- TaMoMn (Imma): SevenNet-l3i5 (machine-learned potential) formation energy -0.18 eV per atom
- SnTaPt2Se8 (P2/m): HSE06 hybrid DFT (remark: doubtful: it includes the strain energy of another functional's geometry) formation energy -0.50 eV per atom